DFT results

crystal, space group, case, method, remark, on-site IFC of Se (softest axis) [eV/Å²], intermediate principal value of the onsite force-constant tensor Φ_ii of the selenium atom [eV/Å²], largest eigenvalue of the on-site force-constant matrix of Se [eV/Å²]
Si, -, "Se_Si, charge +1, 1 unpaired electron", DFT-HSE06, "from a small supercell, whose images affect the defect strongly", 6.9, 6.9, 8.1
zinc-blende GeSi, F-43m, "Se on Ge's site, ordered model, charge +1, 1 unpaired electron", DFT-PBEsol, "from a small supercell, whose images affect the defect strongly", 5.8, 5.8, 6.6